Computed values

crystal; space group; case; functional; remark; result
orthorhombic In4GaScP6; Pmm2, #25; -; r2SCAN meta-GGA; -; mean atomic volume 24.9 A^3/atom
tetragonal Co2CuAl; P4/mmm, #123; -; r2SCAN meta-GGA; doubtful: it relaxed to a cell whose proportions differ from the given one's by over 8%; net spin moment 0.76 μB/atom
AlSeCl; Pmmn; at 1.5 GPa; rev-vdW-DF2; doubtful: two programs disagree under rev-vdW-DF2; theoretical bandgap energy 1.06 eV
NbAg2; P6/mmm; -; DFT (PBEsol); -; lowest optical phonon frequency at Γ (imaginary shown as negative) 61.17 cm⁻¹
tetragonal SrPbTe2; P4/mmm, #123; -; PET-OMAD-S (machine-learned potential); -; "C44 10.08 GPa; Poisson's ratio (Hill) 0.279; speed of sound (longitudinal, polycrystalline) 3.121 km s⁻¹; transverse sound velocity vt of the polycrystalline aggregate 1.729 km s⁻¹; Debye temperature (elastic) 175.5 K"
orthorhombic CTe2; Cmce, #64; at 2 GPa; HISS; doubtful: it includes the strain energy of another functional's geometry; enthalpy relative to the P42/mnm phase -35.40 meV per atom
C24H15AsF6O8S8; P-1; -; SevenNet-l3i5+D3(BJ) (machine-learned potential); -; ΔHf -0.48 eV/atom
HgPbMn2Te4; C2/m; -; PET-OMat-S (machine-learned potential); -; ΔHf -0.18 eV/atom
orthorhombic YZn2Al; Cmcm, #63; -; r2SCAN meta-GGA; -; mean atomic volume 18.5 A^3/atom
monoclinic Hf2ZrVSe8; C2/m, #12; -; HSE06 hybrid DFT; -; theoretical bandgap energy 0.00 eV
monoclinic Fe2Se3O12; P2_1/c, #14; -; LDA+U; not the ground state; largest single-site spin moment (m_max) 4.161 Bohr magnetons
Rh2Ni3; I4/mmm; -; r2SCAN+SOC; -; "density of electronic states g(E) within roughly 0.2 eV on either side of the Fermi level 1.052 states/eV per atom; largest single-site spin moment (m_max) 0.887 Bohr magnetons; magnitude of the largest atomic orbital magnetic moment 0.060 Bohr magnetons"